Task: estimate the r2SCAN+rVV10 result for the reaction O-H* + SiMe3Cl → O-SiMe3* + HCl (first ligand exchange) on a-SiO2 with 4.1 OH/nm² (surface supercell of 1.45 nm²) (remark: not checked against measurements; one patch of a glass that a learned potential made; the reference surface relaxed to a lower form).
Answer: reactant adsorption energy (negative if bound) -0.81 eV, reaction energy from separated reactants to separated products -0.21 eV, reaction energy ΔE, separated reactants → separated products, at the most favorable site found -0.32 eV, product-complex energy relative to the separated reactants (products adsorbed, not yet desorbed) -0.55 eV and energy of desorption of the gaseous product 0.34 eV